mBEEF predicts that Zr substituting for Sc (8-fold site) in Sc3PtNi2 (space group P4/mmm) (1 in 12) has a density of states within about 0.4 eV of the Fermi energy of 0.645 states/eV per atom.
r2SCAN gives neutral interstitial hydrogen in rhombohedral SnGe₄Si₉ (space group R3m) (simulation box of 42 atoms) a density of states within about 0.4 eV of the Fermi energy of 0.086 states/eV per atom.
r2SCAN+D3(BJ)-ATM gives Ti2Mo2S7Te (space group P3m1) a density of states within about 0.4 eV of the Fermi energy of 0.298 states/eV per atom, a spin polarisation in the vicinity of the Fermi level of 24.60 % and a maximum local spin moment of 0.518 Bohr magnetons.
r2SCAN predicts that hexagonal CrSnO₂ (space group P6₃/mmc) (remark: doubtful) has a density of states within about 0.4 eV of the Fermi energy of 0.126 states/eV per atom.
PBEsol+SOC gives Fe5Ni7 (space group C2/m) a density of states within about 0.4 eV of the Fermi energy of 1.023 states/eV per atom, a maximum local spin moment of 2.590 Bohr magnetons and a largest single-atom μ_orb (magnitude) of 0.050 Bohr magnetons.
r2SCAN gives indium-site niobium in L12 Pt₃In (space group Pm3̄m) (on 1 of 8 sublattice sites) a density of states within about 0.4 eV of the Fermi energy of 0.585 states/eV per atom.
LDA gives a neutral Pt-on-Si antisite (next to 4 Mo and 2 Pt) in MoPt2Si3 (space group Pmc21) (24-atom cell) a density of states within about 0.4 eV of the Fermi energy of 0.364 states/eV per atom.
PBEsol gives monoclinic Ga₂Al₆P₆BiSb (space group Cm) a density of states within about 0.4 eV of the Fermi energy of 0.133 states/eV per atom and a mixing enthalpy with respect to P3m1 GaAl₃P₃Sb and P3m1 GaAl₃P₃Bi of 0.728 meV/atom.
WC gives palladium-site platinum (next to 12 Pd) in orthorhombic FePd₇ (space group Fmmm) (on 1 of 28 sublattice sites) a density of states within about 0.4 eV of the Fermi energy of 1.118 states/eV per atom, a spin polarisation in the vicinity of the Fermi level of -19.58 %, a M_tot per cell of 21.81 Bohr magnetons and a maximum local spin moment of 3.324 Bohr magnetons.
r2SCAN gives niobium-site ruthenium in AlB2-type niobium diboride (dopant: Ru, 12.5%) a density of states within about 0.4 eV of the Fermi energy of 0.312 states/eV per atom.
r2SCAN-L gives a neutral Mg interstitial in Mg7Sc (space group Fm-3m) (64-atom cell) a density of states within about 0.4 eV of the Fermi energy of 0.692 states/eV per atom.
MVS gives a neutral scandium-site vacancy in cubic ScPdZn₄ (space group F4̄3m) (simulation box of 24 atoms) (remark: doubtful) a density of states within about 0.4 eV of the Fermi energy of 0.419 states/eV per atom.